DFT results

Task: estimate the PET-MAD-S 1.6 (machine-learned potential) result for InSb₂Te₂Se₂ (No. 10) (remark: doubtful: it includes the strain energy of another functional's geometry).
Answer: alloy formation enthalpy from the R3̄m parent compounds InSb₂Te₄ and InSb₂Se₄ 13.58 meV atom⁻¹